1. FeSbO4 (iron antimonate) (Cmmm, no. 65): r2SCAN+U gain of a spin spiral over the lowest collinear order 0.2 meV per magnetic atom